First-principles data

the reaction Ir(cyclo[C(CH2CH2)CHCHCHCH])* → Ir* + cyclo[C(CH2CH2)CHCHCHCH]* on Ir(100) by harmonic transition-state theory on r²SCAN+rVV10//rev-vdW-DF2 (remark: the same calculation in rev-vdW-DF2 missed its lab check on barriers; the surface itself rearranges; the barrier may be far too high, as the path may not begin at the reactant's lowest pose; only an estimate, as no saddle converged) → log10 of the reverse rate constant in s⁻¹ at 300 °C, per site at unit coverages 6.4
H transfer from adsorbed CH3CH(CH2)NC(CH3)NCH(CH3)CH3 to the Ni/Si-terminated NiSi(010) surface (unit cell with b < a < c) to give CH3CH(CH2)NC(CH2)NCH(CH3)CH3* and H* by harmonic transition-state theory on rev-vdW-DF2 (remark: this method missed its lab check on barriers; the surface itself rearranges) → log10 of the reverse rate constant in s⁻¹ at 300 °C, per site at unit coverages 5.1
SiH4* decomposition to SiH3* and H* on the (321) face of molybdenum carrying 1.8 acetylacetonate groups per square nanometer, 1.67 nm² cell, acac: acetylacetonate by harmonic transition-state theory on optB88-vdW//rev-vdW-DF2 (remark: the same calculation in rev-vdW-DF2 missed its lab check on clean surfaces' barriers; the layer has a lower arrangement that the search missed) → log10 of the reverse rate constant in s⁻¹ at 300 °C, per site at unit coverages -2.1, common logarithm of the reaction probability per surface collision from the gas phase at 300 °C, layer blocking not included 0.0
the reaction Al(CH3)3Cl* + NiCl* → Al(CH3)2Cl* + Ni(CH3)Cl* on Al-terminated NiAl(100) by harmonic transition-state theory on r²SCAN+rVV10//rev-vdW-DF2 (remark: the same calculation in rev-vdW-DF2 missed its lab check on barriers; the saddle has no imaginary mode on a rigid slab; close to its periodic image, so may depend on the cell's size) → log10 of the reverse rate constant in s⁻¹ at 300 °C, per site at unit coverages 0.7
OH* → H* + O* on O-precovered Rh(111) (9.9 O atoms/nm²), in-plane cell area 1.01 nm² by harmonic transition-state theory on r²SCAN+rVV10//rev-vdW-DF2 (remark: the same calculation in rev-vdW-DF2 missed its lab check on clean surfaces' barriers; the layer rearranges into a higher form than its reference, and a lower one may exist; the search may have missed a lower arrangement of the layer; the slab's lower magnetic state isn't used) → log10 of the reverse rate constant in s⁻¹ at 300 °C, per site at unit coverages 5.8
the reaction CHCHC* → CHC* + CH* on Ru/Si-terminated CsCl-type RuSi(110) precovered with 14.4 Si per nm², 0.97 nm² cell by harmonic transition-state theory on optB88-vdW//rev-vdW-DF2 (remark: the same calculation in rev-vdW-DF2 missed its lab check on clean surfaces' barriers; the surface itself rearranges; an adsorbed state may be short-lived; the barrier may be far too high, as the path may not begin at the reactant's lowest pose; the products may have a lower form, or attract) → log10 of the reverse rate constant in s⁻¹ at 300 °C, per site at unit coverages -5.3
reaction Ir(C2H4)2(Cp)* → Ir(cyclo[CCHCHCHCH])(C2H4)2* + H* on Si-terminated IrSi(011) (axes b < a < c) by harmonic transition-state theory on r²SCAN+rVV10//rev-vdW-DF2 (remark: the same calculation in rev-vdW-DF2 missed its lab check on barriers; an adsorbate's ring lies on the surface, and has nearly left its metal; the barrier may be far too high, as the path may not begin at the reactant's lowest pose) → log10 of the reverse rate constant in s⁻¹ at 300 °C, per site at unit coverages -7.5
dissociation of adsorbed SiH2I2 into adsorbed SiHI2 and adsorbed H on the Si-terminated (011) surface of PtSi (b < a < c setting) precovered with 15.8 Si per nm², in-plane cell area 1.58 nm² by harmonic transition-state theory on r²SCAN+rVV10//rev-vdW-DF2 (remark: the same calculation in rev-vdW-DF2 missed its lab check on clean surfaces' barriers; the surface itself rearranges; the layer rearranges into a lower form than its reference; an adsorbed state may be short-lived; the search may have missed a lower arrangement of the layer) → log10 of the reverse rate constant in s⁻¹ at 300 °C, per site at unit coverages -1.7